First-principles data

compound  case  method  remark  adsorption energy, with more negative values meaning stronger binding [eV]
Al(CH3CH(CH2)CH3)3 adsorbed on Al/Ni-terminated NiAl(110) precovered with 3.0 (EtCp) per nm²  A = 1.64 nm²  r²SCAN+rVV10//rev-vdW-DF2  the same calculation in rev-vdW-DF2 missed its lab check on clean surfaces  -0.96
RuCl4 adsorbed on Al-precovered Ru(0001) with 13.8 Al atoms per nm²  A = 1.02 nm²  optB88-vdW//rev-vdW-DF2  the same calculation in rev-vdW-DF2 missed its lab check on clean surfaces  -5.91